{"formula": "BaP3", "sg": "C2/m, no. 12", "xc": "DFT (r2SCAN)", "formation energy from the elements [eV per atom]": -0.80}
{"formula": "Rh2Sn", "sg": "Pnma, no. 62", "xc": "DFT-PBE", "magnetic moment [Bohr magnetons per atom]": 0.00}
{"formula": "Cs2PdPb5", "sg": "Cmcm, no. 63", "xc": "r²SCAN+rVV10", "magnetic moment [Bohr magnetons per atom]": 0.00}
{"formula": "YPtP", "sg": "P63/mmc", "xc": "DFT-PBE", "mean atomic volume [Å3/atom]": 19.2}